abstraction GeCl2(g) + SiCl3(g) → GeCl(g) + SiCl4(g); ωB97X-D3(BJ); doublet TS entropy relative to isolated reactants (T = 298 K, p = 1 bar) -175.5 J/(mol K); vibrational zero-point component of Δ‡H on the doublet PES referenced to the separated reactants 3.2 kJ mol⁻¹